Within r²SCAN+U, MgB2O4 (magnesium metaborate) (I-4, #82) is found to have a formation energy per atom of -2.80 eV/atom.
Within r²SCAN+rVV10, Zr2SbSe5I (P2_1/m, #11) (non-spin-polarized) is found to have a formation energy per atom of -1.15 eV/atom.